Simulation summary

Sr/Sn co-doped zinc-blende AlN (8.33% Sr and 8.33% Sn, as fractions of cation sites), stress-free, one quasi-random Al40Sr4Sn4N48 cell | HSE06 on r²SCAN+rVV10 geometries (remark: not checked against measurements) | valence-band-edge shift from the wurtzite phase, referenced to the anions: 0.05 eV | CBM offset from the wurtzite phase with alignment at the anions: -0.17 eV